Computed values

hexagonal Al₁₄Fe₃Y₂ (P6₃/mmc) by DFT (r2SCAN) -> DOS at EF 0.39 per eV per atom
triclinic Ni₄Mo₄O₁₉ (P1) by r2SCAN+U -> magnetization M 0.00 μ_B/atom